| formula | system | functional | remark | result |
|---|---|---|---|---|
| Pt(001)/ZrO₂(1̄11) (baddeleyite type) interface | - | r2SCAN+rVV10 | this method failed a lab check: a work of adhesion's change between two substrates | work of separation W_sep 1.39 J/m^2; work of adhesion (capped at twice the metal surface energy) 1.39 J/m^2; angle of contact 116 ° |
| P4/mmm NbIr(100) on Im-3m Nb(110) | - | r2SCAN+rVV10 | - | work of separation W_sep 5.17 J/m^2; shortest film–substrate distance 2.59 Å; contact potential difference Φ(film) − Φ(substrate) -0.17 eV |
| IrSn on BeTe(001) | - | r2SCAN with HSE06 band edges | this method failed its lab check | barrier height Φ_Bn 1.77 eV; barrier height Φ_Bp 0.64 eV |
| Td-MoTe₂/MoSSe monolayer (Se side down) contact | - | r2SCAN+rVV10 with HSE06 band edges | this method failed a lab check: a barrier's change between two contacts, against spectra | barrier height Φ_Bn 1.064 eV; barrier height Φ_Bp 0.883 eV |
| substitutional Be on Ge or Si sites at the Ge/Si(001) interface | 1.69×10¹⁴/cm² | DFT-r2SCAN | - | energy on the substitutional site in the interior of Si relative to the main interface site 1.07 eV; energy at the substitutional site in the sixth Si atomic layer relative to the main interface site 1.02 eV; energy at the substitutional site in the third Si atomic layer relative to the main interface site 0.87 eV; energy at the substitutional site in the second Si atomic layer relative to the main interface site 0.77 eV; energy on the substitutional site in the first atomic layer of Si relative to the main interface site 0.44 eV; energy on the substitutional site in the first atomic layer of Ge relative to the main interface site 0.32 eV |
| NiGe(101)/Ge(111) contact with Sn dopant atoms on interfacial Ge sites | 1.79×10¹⁴/cm² | DFT-r2SCAN | an idealized interface; this method failed its lab check | Φ_Bn 0.24 eV; hole Schottky barrier height 0.12 eV |
| Cmc21 Sr2Nb2O7(010) on I-42d ZnSiAs2(110) | - | r2SCAN+rVV10 with HSE06 band edges | - | VBO (film − the substrate) -3.69 eV; CBO (film − the substrate) -1.34 eV |
| interstitial chlorine segregated at the WSi₂(110)/Si(001) interface | 1.12×10¹⁴/cm² | DFT-HSE06 | another sort of site lies lower; an idealized interface; the same calculation in r2SCAN failed its lab check | impurity energy at the interface relative to the Si interior -2.82 eV; energy of segregation to the interface from within WSi₂ -8.73 eV; impurity energy in bulk WSi₂ relative to bulk silicon 5.92 eV; electron barrier change due to interface doping, Φ_Bn(doped) − Φ_Bn(clean) 0.03 eV |
| SrSi on Si(001), with segregated Te | - | DFT-r2SCAN | - | interfacial energy 0.18 J/m^2 |
| Cu(001)/scheelite-structured CaWO₄(001) interface | - | r2SCAN+rVV10 | this method failed a lab check: a work of adhesion's change between two substrates | work of separation W_sep 0.60 J/m^2; work of adhesion (capped at twice the metal surface energy) 0.60 J/m^2; angle of contact 135 ° |
| In segregated at the SiO₂/Si(001) interface on the Si site, roughened interface model | 1.69×10¹⁴/cm² | DFT-HSE06 | energies inside the insulator are largely the cost of charging the slab; an idealized interface; this method failed its lab check | energy on the substitutional site in the interior of Si relative to the main interface site 0.48 eV; energy at the substitutional site in the third Si atomic layer relative to the main interface site 0.00 eV |
| VTe₂/h-BN monolayer contact | - | r2SCAN+rVV10 | - | energy per unit area to separate the interface into unrelaxed slabs 0.265 J/m^2; interfacial separation d_int 3.67 Å; contact work function 4.848 eV; shift of the vacuum level caused by the 2D overlayer -0.191 eV |
| Pt₃Sn(111)/orthorhombic perovskite-structured LaScO₃(001) interface | - | r2SCAN+rVV10 | - | equilibrium interface separation d_eq 2.09 Å |
| film of Ni₂In on InAlP₂(001) | - | r2SCAN with HSE06 band edges | this method failed its lab check | barrier height Φ_Bn 1.24 eV; barrier height Φ_Bp 0.99 eV |
| hexagonal La(0001) on top of ScAlN₂(010) [wurtzite (10-10)] | - | r2SCAN+rVV10 | this method failed a lab check: work of separation | work of separation W_sep 1.94 J/m^2 |
| β-In₀.₂₅Ga₁.₇₅O₃/β-AlIn₀.₅Ga₀.₅O₃, strained to β-In₀.₂₅Ga₁.₇₅O₃ (001) | - | a dielectric-dependent hybrid + spin-orbit coupling | this method failed a lab check: barrier for holes | VBO (first layer − the second layer) 0.057 eV |
| film of Ti₂AlN on AlGaN₂(0001̄) | - | r2SCAN with HSE06 band edges | this method failed its lab check | barrier height Φ_Bn 0.08 eV; barrier height Φ_Bp 4.10 eV |
| LaYO₃/PbZrO₃, strained to BaSnO₃ (001) | - | a dielectric-dependent hybrid + spin-orbit coupling | this method failed a lab check: barrier for electrons | CBO (second layer − the first layer) -2.542 eV |
| I-4 Ti3Ge(100) on Pca21 HfO2(100) | - | r2SCAN+rVV10 | - | shortest film–substrate distance 2.01 Å; potential step due to the interface dipole -0.72 eV |
| Sr₃As₄(010) on top of LiNbO₂(0001) | - | r2SCAN+rVV10 | - | work of separation W_sep 0.95 J/m^2; shortest film–substrate distance 2.38 Å; potential step due to the interface dipole 1.26 eV |
| Mg(0001)/CrB-structured VB(101) interface | - | r2SCAN+rVV10 | - | work of separation W_sep 2.30 J/m^2; work of adhesion (capped at twice the metal surface energy) 1.33 J/m^2; angle of contact 0 °; equilibrium interface separation d_eq 1.84 Å |
| film of TiAl₂ on BAs(001) | - | r2SCAN with HSE06 band edges | this method failed its lab check | barrier height Φ_Bn 0.88 eV; barrier height Φ_Bp 0.89 eV |
| K(110)/wurtzite-structured AlN(101̄0) interface | - | r2SCAN+rVV10 | - | equilibrium interface separation d_eq 2.41 Å |
| film of TaAl₃ on Ge(111) | - | DFT-r2SCAN | - | interfacial energy 1.26 J/m^2 |
| Cd₀.₄₃₇₅Mg₀.₅₆₂₅S₀.₁₂₅Se₀.₈₇₅/Hg₀.₃₇₅Zn₀.₆₂₅Se, strained to InP (001) | - | HSE06 + spin-orbit coupling | - | CBO (second layer − the first layer) -0.728 eV; VBO (first layer − the second layer) -0.692 eV; computed bandgap of the first layer 2.514 eV; computed bandgap of the second layer 1.094 eV |
| Au(001) on CdF2(111) (fluorite structure) | - | r2SCAN+rVV10 | this method failed a lab check: a work of adhesion's change between two substrates | work of separation W_sep 0.65 J/m^2; work of adhesion (capped at twice the metal surface energy) 0.65 J/m^2; angle of contact 122 ° |
| Pt(111)/wurtzite-structured AlN(101̄0) interface | - | r2SCAN+rVV10 | this method failed its lab check | work of separation W_sep 2.76 J/m^2; work of adhesion (capped at twice the metal surface energy) 2.76 J/m^2; angle of contact 72 ° |
| RuAl(110) on top of hexagonal CuI(101̄0) | - | r2SCAN+rVV10 | - | shortest film–substrate distance 2.44 Å; potential step due to the interface dipole -0.11 eV |
| KLaS₂(0001) on top of rhombohedral Ga₂O₃(0001) | - | r2SCAN+rVV10 | - | work of separation W_sep 0.67 J/m^2; shortest film–substrate distance 2.38 Å; potential step due to the interface dipole -2.74 eV |
| 4H SiC(101̄0) with a NiB(010) overlayer | - | r2SCAN+rVV10 with HSE06 band edges | this method failed a lab check: a barrier's change between two metals on one substrate | barrier height Φ_Bn 1.65 eV; barrier height Φ_Bp 1.50 eV |
| film of W on Si(110) | - | DFT-r2SCAN | - | interfacial energy 1.28 J/m^2 |
| MgF₂(110) on top of TiNiSn(110) | - | r2SCAN+rVV10 | - | work of separation W_sep 0.64 J/m^2; shortest film–substrate distance 2.10 Å; potential step due to the interface dipole 0.41 eV |